Simulation summary

Calculations on cubic Sr6SnSiNF (F-43m, cubic) with PET-MAD-S 1.6 (machine-learned potential) yield a volume of 27.6 Å³ per atom. Calculations on A-type Y2O3 (P-3m1) with DFT-LDA yield an effective mass of electrons of 0.77 mₑ.